Calculated properties

Compound  Symmetry  Case  Theory  Calculated photodiode band gap [eV]
LiLa(CN2)2  P2_1/m  -  HSE06, with r2SCAN's spin-orbit correction  4.27
diamond cubic Si  -  -  HSE06, without spin-orbit coupling  1.14
Mg5CdS6  P31m  wavelength: 355, thickness: 2000, diameter: 80, bias: 5, gap: HSE06, bands: semilocal  HSE06, with r2SCAN's spin-orbit correction  4.05
TlTeI3  P2_1/c  wavelength: 355, thickness: 2000, diameter: 50, bias: 3, gap: HSE06, bands: semilocal  HSE06, with r2SCAN's spin-orbit correction  1.67
BaYCuTe3  Cmcm  -  HSE06, with r2SCAN's spin-orbit correction  1.04
BaZn(BO3)F  P-6  -  HSE06, with r2SCAN's spin-orbit correction  5.46
AuI  P4_2/ncm  -  HSE06, with r2SCAN's spin-orbit correction  1.99
Sr2YAg5Se6  C2/m  -  HSE06, with r2SCAN's spin-orbit correction  1.94